r²SCAN+rVV10 predicts that a surface Ti atom (bonded to 5 N, and to F of the adsorbate; 0.1 Å below the adsorbate-free surface's top heavy atom) beside reacted hexafluorobutadiene (split into C4F5 (on Ti) and F (on Ti)) on clean TiN(100) (adsorption density 0.86 nm⁻²) (remark: other products may be lower) has a shortest Ti–N bond of 2.04 Å, a d_max(Ti–N) of 2.13 Å and a Ti–F(ads) bond length of 2.32 Å.